DFT results

When the initial intermediate in the scission of the Si-N bond of Si(NH₂)₃-NHSi(OH)₃, a molecular model of silicon nitride, by H₃PO₄(aq) (3 further explicit waters, etchant at 1 mol/L, associative path; at this point: adduct) is calculated with B3LYP-D4/C-PCM, the Si-N distance (bond to the leaving group) is 1.736 Å, the Si-O distance (new bond) is 1.688 Å and the angle between the new bond and the bond to the leaving group is 115 degrees.

When the reaction O-H* + CoCp2 → O-Co(C5H5)* + CpH (CoCp2 = bis(cyclopentadienyl)cobalt) on amorphous SiO2 with 4.1 OH per nm² (1.45 nm² cell) is calculated with optB88-vdW//r2SCAN+rVV10 (remark: not checked against measurements; its electronic state is in doubt; one patch of a glass that a learned potential made; other bonds change too; the slab has a lower form), the reaction energy (from the separated reactants to the separated products) is 0.67 eV and the desorption energy of the gaseous product is 1.55 eV.

When an O atom (bonded to 2 In and 1 Ga; 3.93 Å from the defect) at an O vacancy (charge 0; the missing O was bonded to 1 In, 1 Ga and 1 Zn; nearest metals Ga at 1.4 Å, In at 1.8 Å, Zn at 2.4 Å, Zn at 3.2 Å and Zn at 3.3 Å) in In-Ga-Zn oxide (amorphous, 1:1:2 metal atomic ratio) is calculated with LAK on r2SCAN geometries (remark: such values missed their lab check; a learned potential made the glass), the quadrupole coupling C_Q of ¹⁷O is 5.21 MHz.

We ran LAK ΔSCF on r2SCAN geometries on a Zn atom (neighbours O at 2.04, 2.04, 2.04, 2.08 and 2.15 Å; nearest metal In at 2.99 Å) in non-crystalline In-Zn oxide of metal composition In:Zn = 1:1 (defect-free quenched configuration #3) (remark: not checked against measurements; a learned potential made the glass) and found that its core-level Zn 2p binding-energy shift (relative to its element's mean in the defect-free film) is -0.08 eV.

We ran a collision-limit estimate on ωB97M(2)//PBE0-D3(BJ) on the gas-phase reaction Pd(mmp)2 → Pd(mmp) + mmp (mmp: 1-methoxy-2-methyl-2-propoxo) (remark: not checked against measurements) and found that its log10 of an upper bound on the high-pressure rate constant in s⁻¹ (200 °C) is -15.8, its log10 of an upper bound on the high-pressure rate constant in s⁻¹ (300 °C) is -9.1 and its log10 of an upper bound on the high-pressure rate constant in s⁻¹ (400 °C) is -4.4.

We ran transition-state theory on r2SCAN+rVV10 on the reaction C6H6N* + NH3 → aniline + NH2* at a full inhibitor layer of aniline (bound by aniline → C6H6N* + ½ H2; 5.4 per nm²) on bare copper(111) (1.48 nm² supercell, gas pressure 10 Pa) (remark: this method missed its lab check on layers' densities and losses; the reference surface relaxed to a lower form) and found that its log10 of the rate constant of desorption of the gaseous product in s⁻¹ (250 °C) is 12.0 and its log10 of the reaction probability per collision (250 °C) is -9.2.

When an O atom (bonded to 1 In and 2 Ga; 3.01 Å from the defect) at an O vacancy (charge +2; the missing O was bonded to 1 In, 1 Ga and 2 Zn; nearest metals In at 2.4 Å, Zn at 2.5 Å, Zn at 2.8 Å, Ga at 3.0 Å and Ga at 3.3 Å) in In-Ga-Zn oxide (amorphous, 1:3:2 metal atomic ratio) is calculated with r²SCAN (remark: not checked against measurements; a learned potential made the glass; without the cell's charged background, about 0.2 eV higher per unit of positive charge; with the core hole its sign may differ), the initial-state O 1s binding-energy shift (relative to its element's mean in the defect-free film) is 0.10 eV and the initial-state O 1s binding-energy shift (relative to the same atom without the defect) is 0.11 eV.

We ran RPBE on r2SCAN+rVV10 geometries on one Hf atom on substrate-free graphene with a V6 hole (one C6 ring removed) and one H attached to each of its 6 rim atoms (remark: the same calculation in r2SCAN+rVV10 missed its lab check) and found that its energy relative to the free atom (at the transition state for passing through) is -0.73 eV and its energy relative to an adatom on the pristine sheet (at the transition state for passing through) is 0.15 eV.